Crystal  System  Theory  Result
oxidative addition Mo(CO)5(g) + H2O(g) → MoH(OH)(CO)5(g)  -  ωB97X-D3(BJ)  oxygen–hydrogen distance across the broken bond in the product 3.64 angstrom; residual O···H Mayer bond order in the product after cleavage of that bond 0.02; new Mo–O bond length in the product 2.06 angstrom; Mayer's bond order for the new molybdenum-oxygen bond in the reaction product 0.94; new Mo–H bond length in the product 1.72 angstrom; Mayer's bond order for the new molybdenum-hydrogen bond in the reaction product 0.69
entrance-channel complex of the gas-phase RhCl(PF3) + H2O → RhH(OH)Cl(PF3) oxidative addition  triplet  ωB97X-D3(BJ)  O–H distance (bond broken in the reaction) 0.98 angstrom; Mayer bond order of the O–H bond broken in the reaction 0.94; Rh–O separation for the bond created by the reaction 2.45 angstrom; MBO(Rh–O) for the bond formed during the reaction 0.22; Rh–H separation for the bond created by the reaction 2.61 angstrom; MBO(Rh–H) for the bond formed during the reaction 0.00